Simulation summary

HSE06 hybrid DFT predicts that monoclinic YSiHBrF3 (space group Pm) has a calculated smallest direct gap of 3.72 eV and a bandgap calculated with spin–orbit coupling (SOC) of 3.72 eV.
HSE06 hybrid DFT predicts that HgCdAs4 (space group F222) has a calculated smallest direct gap of 1.03 eV.